Simulation summary

The point defect V_In⁰ (site 3 of 4) in tetragonal Mg2In9Ga (P4/mmm) (simulation box of 24 atoms) was studied in DFT (PBEsol), where its density of states within about 0.4 eV of the Fermi level equals 0.435 states/eV per atom.
Within PET-MAD-S 1.6 (machine-learned potential), monoclinic SnPt2STe3Se2 (Cm) (remark: doubtful: it includes the strain energy of another functional's geometry) is found to have an energy of mixing from SnPt2SSe5 and SnPt2STe5 in the Cm structure of 25.46 meV/atom.